DFT results

compound & space group & case & functional & result \\
\hline
LaAuO & R3̄m & - & PBEsol & conduction-band effective mass 0.60 m_0 \\
Sc₄SbTe₃ & I4/mmm & (100) surface, film thickness 5.8 Å & LDA & WF 4.03 eV \\
CdHg₄SSe₄ & Imm2 & (010) surface, film thickness 8.6 Å & MS0 & IP 5.50 eV \\
PdAgZn₂ & P4/mmm & gold substitutional on palladium (Au_Pd), substituted fraction x = 1/8 & r2SCAN & N(E) within ~0.4 eV of EF 0.306 states/eV per atom \\